First-principles data

We ran GFN1-xTB (tight binding) on SiGe (#194) and found that its average DOS within approximately ±0.2 eV of the Fermi level is 0.494 states/eV per atom, its average v_F is 6.309 10⁵ m/s and its relative total energy (Pmma phase taken as zero) is 384.7 meV atom⁻¹. When Sr2ZrRuO6 (C2/m) (+1% uniaxial strain along [100]) is calculated with PBEsol, the average DOS within approximately ±0.2 eV of the Fermi level is 0.276 states/eV per atom, the spin polarisation near the Fermi level is -95.29 % and the maximum local spin moment is 1.338 μB. When HfAlC2 (R-3m) is calculated with LAK, the average DOS within approximately ±0.2 eV of the Fermi level is 0.514 states/eV per atom and the average v_F is 4.680 10⁵ m/s. When Zr₂Ti₃N₅ (#166) (pressurized to 4.5 GPa) is calculated with BLYP, the average DOS within approximately ±0.2 eV of the Fermi level is 0.393 states/eV per atom. When FeNi (#123) (cell parameters taken from FePd) is calculated with LDA, the average DOS within approximately ±0.2 eV of the Fermi level is 0.920 states/eV per atom, the average v_F is 3.739 10⁵ m/s, the spin polarisation near the Fermi level is -62.56 % and the maximum local spin moment is 2.847 μB. As measured, unstrained Fe0.5Ni0.5 (alloy, Fm-3m) has an ordered moment of 2.54 μB (single crystal, for Fe, 300 K, disordered, neutron scattering). We ran PBE on CoAgAl2 (P4/mmm) and found that its average DOS within approximately ±0.2 eV of the Fermi level is 0.309 states/eV per atom, its average v_F is 7.039 10⁵ m/s, its spin polarisation near the Fermi level is 15.60 % and its maximum local spin moment is 0.565 μB. We ran r2SCAN on OsTcO₆ (#123) (pressurized to 16 GPa) and found that its average DOS within approximately ±0.2 eV of the Fermi level is 0.260 states/eV per atom. We ran PBE on NbWCN (P3m1) and found that its average DOS within approximately ±0.2 eV of the Fermi level is 0.136 states/eV per atom.